We ran rMS-RPBEl on ScTiAu₂ (Pmma) (remark: doubtful: it includes the strain energy of another functional's geometry) and found that its ΔH_f is -0.67 eV/atom.
When Ga₃AlN₃P (P3m1) is calculated with SCAN+rVV10, the ΔH_f is -0.53 eV/atom.
We ran r²SCAN on ordered Cs₀.₂₅Rb₀.₂₅K₀.₅Cl (P2/m) and found that its ΔH_f is -2.23 eV/atom.
We ran LDA on Hf₄Mo (I4/m) (remark: doubtful: it includes the strain energy of another functional's geometry) and found that its ΔH_f is -0.03 eV/atom.
We ran SOGGA on Al₃B₂NAs₄ (R3m) and found that its ΔH_f is -0.11 eV/atom.
We ran HSE06 on VHf₂S₂Se₄ (C2) (remark: doubtful: it includes the strain energy of another functional's geometry) and found that its ΔH_f is -1.34 eV/atom.
When BaCaLa2O5 (Immm) is calculated with vdW-DF-cx (remark: doubtful: it includes the strain energy of another functional's geometry), the ΔH_f is -3.30 eV/atom.
We ran HSE06 on HfZr₂C (Cmmm) (remark: doubtful: it includes the strain energy of another functional's geometry) and found that its ΔH_f is -0.48 eV/atom.
We ran HSE06 on ordered Zn₀.₆Mg₀.₄S₀.₂Te₀.₈ (R3m) and found that its ΔH_f is -0.79 eV/atom.
When Au₂SiSb (R3m) is calculated with PBEsol, the ΔH_f is 0.05 eV/atom.
When Na₂CdCl₄ (Cmmm) is calculated with PBEsol+D3(BJ), the ΔH_f is -1.63 eV/atom.
We ran PET-OMat-S (machine-learned potential) on ZnAlSbTe (R3m) and found that its ΔH_f is -0.31 eV/atom.
We ran r²SCAN on AuInSTe (Cc) and found that its ΔH_f is -0.40 eV/atom.
When BeCd₄STe₄ (Imm2) is calculated with N12, the ΔH_f is -0.32 eV/atom.
We ran PBEsol on SrHfAu2 (P4/mmm) and found that its ΔH_f is -0.55 eV/atom.
When CaIn₄BiSb (Cm) is calculated with LDA, the ΔH_f is -0.25 eV/atom.
When ordered Ba₂GeSe₀.₅S₃.₅ (P1) is calculated with r²SCAN+D3(BJ)-ATM (remark: doubtful: it includes the strain energy of another functional's geometry), the ΔH_f is -1.77 eV/atom.
When RbAg₃Te₂ (P-3m1) is calculated with MACE-MPA-0 (machine-learned potential) (remark: doubtful: it relaxed to a cell whose proportions differ from the given one's by over 8%), the ΔH_f is -0.38 eV/atom.
We ran PET-OMAD-S (machine-learned potential) on K₂NaInI₄ (P2/m) and found that its ΔH_f is -1.25 eV/atom.
When Mg₂Zr₂Al (I4/mmm) is calculated with HSE06, the ΔH_f is -0.21 eV/atom.
We ran r²SCAN on BaMoBiO₆ (P312) and found that its ΔH_f is -2.01 eV/atom.
We ran HSE06 on WTi₃C₄ (Pmm2) and found that its ΔH_f is -0.15 eV/atom.
When Cs₂NbOF₅ (I4mm) is calculated with optB88-vdW (remark: doubtful: it includes the strain energy of another functional's geometry), the ΔH_f is -3.24 eV/atom.
When ZrIrGa5 (P4/mmm) is calculated with HSE06, the ΔH_f is -0.57 eV/atom.
We ran r²SCAN on AuHg2BSe2S2 (Pmn21) and found that its ΔH_f is -0.18 eV/atom.
We ran r²SCAN on Ba₂Zn₂Al (Immm) and found that its ΔH_f is -0.25 eV/atom.
We ran r²SCAN on Sc₅Co₄Cu (P4/mmm) and found that its ΔH_f is -0.26 eV/atom.
When ordered K₂PbSTe₀.₅Se₀.₅ (Pm) is calculated with r²SCAN, the ΔH_f is -1.04 eV/atom.
When ordered MgAuAl₀.₂₅Ga₀.₇₅ (P-43m) is calculated with HSE06, the ΔH_f is -0.39 eV/atom.
We ran RPA@r²SCAN on Ta₂AlC (R3m) and found that its ΔH_f is -0.59 eV/atom.
We ran MACE-MPA-0 (machine-learned potential) on PbHgSnS₃ (P3m1) and found that its ΔH_f is -0.31 eV/atom.
When RbCrSe₂ (R3m) is calculated with r²SCAN+rVV10, the ΔH_f is -0.97 eV/atom.